| crystal | theory | energy of adsorption of CH3 (r²SCAN meta-GGA) [eV] |
|---|---|---|
| ilmenite-type CoMnO3(0001) slab | r2SCAN meta-GGA | 1.26 |